* monoclinic ZrO2 (space group P21/c), Mg on Zr's site next to Si on Zr's site, charge -1, spin 1/2, about C1 symmetry, nucleus: O with 2 Zr at 2.09 to 2.15 Å, with the most spin: HSE (remark: this charge is never the stable one) isotropic ¹⁷O hyperfine constant A_iso -47.4 MHz, ¹⁷O dipolar hyperfine coupling T (A∥ = a_iso + 2T) -127 MHz, ¹⁷O quadrupole coupling constant -14.5 MHz, asymmetry parameter of the electric-field-gradient (EFG) tensor 0.25, site spin magnetisation (Voronoi-cell integration) 0.857 electrons, integrated s spin density inside the atomic PAW sphere 0.012 electrons
* bilayer of H-WSeTe (Se-W-Te from the bottom) midway between AbA BcB and AbA CaC stacking, bottom-up stacking notation, uppercase anions: rev-vdW-DF2 (remark: not checked against measurements) electrostatic potential jump from the vacuum below to the vacuum above 1256.2 mV
* bilayer of MoSiGeN4 (N-Ge-N-Mo-N-Si-N from the bottom) on MoSi2N4 in AbBcBbA CbBaBbC stacking, atomic planes listed from the bottom, A/B/C for anions, layers strained to share one in-plane unit cell: optB86b-vdW (remark: not checked against measurements) energy of the valence band top measured from the vacuum level above -4.911 eV, CBM vs. vacuum (top surface) -3.899 eV
* an O vacancy with added S near the interface of nitrided SiO2 on the polar faces of 4H-SiC, 0.9 Å into the amorphous SiO2 from interface 1, the Si face, (0001), of 4H-SiC against nitrided SiO2: HSE (remark: one site in one model; not checked against measurements) passivation reaction energy (negative if exothermic) exchanging atoms with orthorhombic S8 (Fermi level at mid-gap of 4H-SiC) -1.88 eV, passivation reaction energy (negative if exothermic) from H2S, releasing H2 (Fermi level at mid-gap of 4H-SiC) -1.45 eV
* a-Al2O3/a-In3GaZn2O8 stack, O atom (bonded to 1 Zn at 1.98 Å and 3 In at 2.14 to 2.36 Å; 4.6 Å from the defect's centre; 2.5 Å into the amorphous In3GaZn2O8 from the interface) at an O vacancy (charge +2; 5.2 Å into the amorphous In3GaZn2O8 from the interface) in a stack: r2SCAN ΔSCF on HSE06 geometries (remark: atoms' shifts narrowly missed their lab check; one small model of the interface; includes a wider rearrangement of the stack) core-level shift (CLS) of O 1s from its mean binding energy inside the pristine (defect-free) amorphous In3GaZn2O8 0.37 eV
* rutile GeO2, Mo(Ge), charge 0, spin 1, about D2h symmetry, nucleus: Ge with 6 O at 1.86 to 1.92 Å, 2.92 Å from the atom with the most spin, mean of 2 alike: HSE nuclear quadrupole coupling constant CQ of ⁷³Ge -22.2 MHz, asymmetry parameter of the electric-field-gradient (EFG) tensor 0.56, site spin magnetisation (Voronoi-cell integration) 0.013 electrons, integrated s spin density inside the atomic PAW sphere 0.011 electrons, PAW-sphere p spin population of the atom 0.004 electrons, Nd↑ − Nd↓ in the atom's PAW sphere 0.001 electrons
* interstitial O near the interface of SiO2 on Si3N4, 3.0 Å into the amorphous SiO2 from interface 1, bonded to 2 Si at charge 0, bonded to 2 Si at charge -2, Fermi level at the VBM of amorphous Si3N4, against O2 molecules: HISS (remark: one site in one model; not converged with the cell's size; not checked against measurements) defect formation energy in charge state -2 5.39 eV
* the reaction Al(C2H5)3* → Al(C2H5)2* + C2H5* on Al/Co-terminated CoAl(110) precovered with 4.4 Cl per nm², 0.91 nm² cell: harmonic transition-state theory on RPBE//rev-vdW-DF2 (remark: the saddle has no imaginary mode on a rigid slab; the layer rearranges into a higher form than its reference, and a lower one may exist; may be too fast, as any rise to the separated fragments isn't counted) log10 of the probability of reaction per impinging gas molecule at 300 °C, provided the layer does not block it -17.6